Computed values

r2SCAN predicts that vacancy-mediated zirconium diffusion in NbSi2 (niobium disilicide) [P6222] (occupying the Nb lattice site, associated with a missing Nb atom) (remark: not checked against measurements; an upper bound; activation energies built on it missed their lab check) has an E_m along [001] of 4.88 eV, an upper bound on the migration barrier for three-dimensional diffusion of 5.17 eV and a highest saddle-point energy for solute jumps, relative to the most stable solute–vacancy pair of 3.86 eV.

r2SCAN predicts that an excess Sr atom dissolved in OSG (SiCOH) with 1 methyl : 3 Si (in the +1 charge state, mean over the most stable site of each cell) (remark: this method missed its lab check; the glass is a bond-switching model) has a minimum interatomic distance to Sr of 2.32 Å.

HISS predicts that Os on Zn's site in wurtzite ZnO [P63mc] (net spin 1 μB at charge +3 and 0 μB at charge +2) (remark: such values missed their lab check) has an emission FWHM at 0 K for electron capture in charge state +3 of 0.48 eV.

DD-PBE0 on HSE06 geometries predicts that a fluorine substitutional on oxygen complexed with a lanthanum substitutional on hafnium in monoclinic hafnium oxide (charge +1, spin 1/2, on the O site with 3 Hf at a mean 2.08 Å, about C1 symmetry, nucleus: Hf with 7 O at 2.02 to 2.28 Å, 3.92 Å from the atom with the most spin) has an atomic spin population (Voronoi partitioning) of 0.005 electrons.

LAK ΔSCF on r2SCAN geometries gives a Hf atom (bonded to 6 O at 2.04 to 2.50 Å and 1 N at 2.22 Å; bonded to the added N; 3.0 Å into the amorphous HfO2 from the electrode's outer plane) at interstitial N (0.9 Å outside the electrode's outer plane) in a stack of amorphous HfO2 film between (111)-oriented platinum electrodes (remark: atoms' shifts narrowly missed their lab check; one small model of the interface; the stack has a lower, rebuilt form; the oxide's binding energies are probably too high) a Hf 4f core-level shift relative to the free HfF4 molecule (solid BE from E_F, molecular BE from E_vac) of -9.45 eV.

r2SCAN on HSE06 geometries predicts that a vanadium substitutional on silicon complexed with a missing carbon atom in 4H-silicon carbide (4H polytype, charge +2, spin 1/2, on the hexagonal site of C and the quasi-cubic site of Si, about Cs symmetry, nucleus: Si with 3 C at 1.84 to 1.86 Å, 2.94 Å from the atom with the most spin) has an atomic spin population (Voronoi partitioning) of 0.007 electrons.

B3LYP-D4/C-PCM predicts that the first transition state in the aqueous cleavage of the Si-Si bond of SiH(OSiH3)2-SiH3 (a cluster model of silicon's native oxide) by water (helped by H3PO4) (3 further explicit waters, etchant at 1 mol/L, associative path; at this point: Si-O forms and H transfer) has a distance between the central Si and the leaving Si of 2.348 Å, an imaginary-mode frequency ν_i (magnitude) of 160 cm⁻¹, a forming Si–O bond distance of 1.915 Å and a ∠(forming bond, bond to LG) of 92 °.

r2SCAN gives an O atom (bonded to 2 In and 2 Zn; to 2 In and 1 Zn without the defect; 2.50 Å from the defect) at interstitial H (charge +1; as a hydroxyl; nearest metals Zn at 2.4 Å, Zn at 2.4 Å, Zn at 2.5 Å, Zn at 2.8 Å and Zn at 2.8 Å) in non-crystalline In-Zn oxide of metal composition In:Zn = 1:5 (remark: not checked against measurements; a learned potential made the glass; without the cell's charged background, about 0.2 eV higher per unit of positive charge; with the core hole its sign may differ) an initial-state oxygen 1s core-electron binding energy minus its mean value in the film without defects of 0.19 eV and an O 1s binding energy shift in the initial-state approximation, relative to the same atom without the defect of 0.47 eV.